Simulation summary

Crystal	System	Theory	Remark	⟨d_bond⟩ in cation layer 1 from the surface (both faces averaged) [angstrom]	⟨d_bond⟩ in cation layer 2 from the surface (both faces averaged) [angstrom]	⟨d_bond⟩ in cation layer 3 from the surface (both faces averaged) [angstrom]
free-standing Hf0.5Zr0.5O2 slab (parent phase: tetragonal P42/nmc, orientation: (112), cation layers: 6)	Miller indices referred to a 3.6 × 3.6 × 5.2 Å cell, alternating Hf and Zr planes, clean surface	r2SCAN+rVV10	not checked against measurements; the film left that phase as it relaxed, and what it became depends on the search	2.067	2.130	2.134